{"formula": "β-Si3N4(0001) with 6.0 NH2 and 6.0 NH per nm²", "case": "band of the symmetric N-H stretch of weakly hydrogen-bonded NH2 bonded to Si (2 modes per cell) at the reacting site before the step N-H* + SiMe3Cl → N-SiMe3* + HCl, 1.5 nm² cell", "xc": "DFT (PBEsol)", "remark": "such values missed their lab check in r2SCAN+rVV10", "intensity-weighted average harmonic wavenumber [1/cm]": 3366}
{"formula": "(2×1)-reconstructed Si(001) with all other surface sites left bare", "case": "band of the Si-Si stretch of Si bonded to two Si (mixed with the motion of the slab's own bonds; one mode per cell) at the reacting site after the step SiH2* → Si* + H2(g) (bridging the two atoms of one dimer (Si and Si)), 2.4 nm² per periodic cell", "xc": "DFT (PBEsol)", "remark": "the product may have lower forms", "harmonic vibrational wavenumber ν̃ [1/cm]": 463}
{"formula": "α-cristobalite SiO2(101) with a single-silanol density of 4.9 nm⁻²", "case": "band of the Mo-O stretch of O bonded to Mo and Si (mixed with the Si-O stretch of O bonded to Mo and Si; one mode per cell) at the reacting site before the step O-MoCl4* + H2O + H2O → O-MoCl3(OH)* + HCl + H2O (earlier: MoCl5 binds at O-H and loses Cl as HCl), 1.6 nm² per periodic cell", "xc": "rev-vdW-DF2", "remark": "such values missed their lab check in r2SCAN+rVV10", "harmonic vibrational wavenumber ν̃ [1/cm]": 921}